Calculated properties

r²SCAN+rVV10 run on orthorhombic AlS (space group Pnnm) finished: magnetic moment = 0.00 μB/atom
r²SCAN+rVV10 run on orthorhombic InSeBr (space group Pmmn) finished: m*_DOS,e = 0.98 mₑ, electron effective mass in the lightest direction = 0.47 mₑ, largest principal value of the conduction-band effective mass tensor = 0.79 mₑ, splitting between the lowest and next conduction bands at the conduction band minimum = 0.09 eV, valence-band DOS effective mass = 1.91 mₑ, smallest principal effective mass of holes = 0.28 mₑ
r²SCAN+rVV10 with independent particles and r²SCAN+rVV10's gap, where absorption reaches 1 per μm run on RbSnAs (space group P63mc) finished: photon energy at which the absorption coefficient reaches 1 μm⁻¹ = 1.12 eV
r²SCAN+rVV10, harmonic run on hexagonal Ra2CaCl6 (space group P-62m) finished: min ω_opt(Γ) (r2SCAN, < 0 if imaginary) = 56 1/cm, r2SCAN wavenumber of the highest optical mode at Γ excluding the non-analytical term = 236 1/cm, min. cell-doubling phonon freq. (r2SCAN, imaginary as negative) = 16 1/cm, r2SCAN most negative phonon frequency (0 if no imaginary modes) = 0 1/cm, maximum phonon energy ħω_max (r²SCAN) = 239 1/cm, first moment of the normalized r2SCAN phonon density of states = 129 1/cm
HSE06 run on rhombohedral MgMnI6 (space group R3) finished: calculated direct band gap = 0.69 eV
phonons alone in r²SCAN, at 300 K run on tetragonal Pt4Zn2Si (space group P4/mmm) finished: electronic mean free path ℓ at room temperature calculated with r²SCAN = 25.2 nm
r2SCAN run on orthorhombic ZnGa2Se4 (space group Pmm2) finished: m*_DOS,e = 0.15 mₑ, electron effective mass in the lightest direction = 0.14 mₑ, largest principal value of the conduction-band effective mass tensor = 0.18 mₑ, splitting between the lowest and next conduction bands at the conduction band minimum = 1.36 eV, valence-band DOS effective mass = 1.85 mₑ, smallest principal effective mass of holes = 0.30 mₑ
isotropic Eliashberg theory in PBEsol run on Rh2PbBi (space group P-6m2) finished: superconducting Tc within the isotropic approximation to Eliashberg theory = 0.0 K